Computed values

| Crystal | Space group | System | Functional | Remark | Result |
|---|---|---|---|---|---|
| tetragonal AlGaN4Sc2 | I4/mmm | - | DFT (PBEsol) | - | hole mass (harmonic mean over directions) 0.377 m_e; energy relative to the P4/mmm order -38.94 meV/atom |
| orthorhombic Pb4PtRh | Cmme | - | r2SCAN meta-GGA | doubtful | density of states within about 0.4 eV of the Fermi level 0.480 states/eV per atom |
| TaMoS2Se2 | P3m1 | - | LAK | - | density of states within about 0.2 eV of the Fermi level 0.397 states/eV per atom |
| triclinic AuKLi2O2 | P1 | - | DFT (PBE) | doubtful | hole mass (harmonic mean over directions) 4.591 m_e |
| trigonal Al2AsP | P3m1 | (0001) in-plane biaxial strain of -1% | CHGNet 0.3.0 (machine-learned potential) | - | volume 21.8 Å³/atom |
| zinc-blende GaBi | F-43m | +1% uniaxial strain along [110] | DFT (PBEsol) | - | density of states within about 0.2 eV of the Fermi level 0.099 states/eV per atom; energy relative to the unstrained cell 0.461 meV/atom; uniaxial stress, positive in tension 0.531 GPa |
| HfSnS4 | P-3m1 | on the lattice of HfSnSe4 | PBE+D3(BJ) | - | elastic constant C33 7.73 GPa; elastic constant C44 5.39 GPa; Poisson's ratio (Hill average) 0.128 |
| trigonal Cd4SSe2Te | P3m1 | - | DFT (PBEsol) | without LO-TO splitting | highest zone-center phonon frequency 269 cm-1 |